When ordered AgGa0.5Al0.5S2 in I-4 is calculated with r2SCAN, the heat of formation is -0.77 eV/atom.
We ran r2SCAN+rVV10 on Al2 As3 In1 in Cc and found that its heat of formation is -0.52 eV/atom.
Experimentally, ZnP2 (tetragonal, P41212) has a formation enthalpy of -101.7 kJ/mol (298 K). We ran r2SCAN on monoclinic zinc diphosphide and found that its heat of formation is -0.33 eV/atom.
When Fe1 Pd5 in Cmmm is calculated with OFR2, the heat of formation is -0.09 eV/atom.
We ran r2SCAN on As1 Te3 Zr3 in P21/m and found that its heat of formation is -1.14 eV/atom.
We ran r2SCAN on CoAsS (cobalt sulfarsenide) in Pmn21 and found that its heat of formation is -0.48 eV/atom.
We ran r2SCAN on defect chalcopyrite cadmium gallium telluride in I-4 and found that its heat of formation is -0.47 eV/atom.
When As1 C1 Ti3 in Cmcm is calculated with r2SCAN, the heat of formation is -1.03 eV/atom.
We ran r2SCAN+U on Ba2 O8 Ti3 in C2/m and found that its heat of formation is -3.33 eV/atom.
We ran r2SCAN on N6 Ti1 Zr5 in P63/mcm and found that its heat of formation is -1.92 eV/atom.
We ran r2SCAN on Ca2 Ge3 Pd4 in Cmce and found that its heat of formation is -0.71 eV/atom.
We ran r2SCAN+U on CrVO4 (chromium vanadate) in Cmmm and found that its heat of formation is -2.28 eV/atom.
When Fe6 Ge6 Na1 in Immm is calculated with r2SCAN, the heat of formation is -0.05 eV/atom.
When Sc4Fe3Ga16 in P4/mmm is calculated with r2SCAN, the heat of formation is -0.39 eV/atom.
When Co1 Ga8 Sm2 in P4/mmm is calculated with r2SCAN, the heat of formation is -0.48 eV/atom.
When ordered ZnTe0.8Se0.2 in P3m1 is calculated with r2SCAN+rVV10, the heat of formation is -0.57 eV/atom.
We ran r2SCAN on Ir4 Mn1 in I4/m and found that its heat of formation is -0.19 eV/atom.
When Mg2 Sc1 Zn1 in I4/mmm is calculated with r2SCAN, the heat of formation is -0.20 eV/atom.
We ran r2SCAN on ordered Zr0.5Ti1.5C in P-3m1 and found that its heat of formation is -0.67 eV/atom.
When Sm2Co3Ga9 in Cmcm is calculated with r2SCAN, the heat of formation is -0.45 eV/atom.
When G-phase Zr6Co7Al16 is calculated with r2SCAN, the heat of formation is -0.57 eV/atom.
We ran r2SCAN on pyrochlore Dy2Mo2O7 and found that its heat of formation is -2.92 eV/atom.
We ran r2SCAN+rVV10 on ordered Cd0.5Zn0.5Te0.75Se0.25 in C2 and found that its heat of formation is -0.58 eV/atom.
We ran r2SCAN on Au1 Ca1 in Cmcm and found that its heat of formation is -0.85 eV/atom.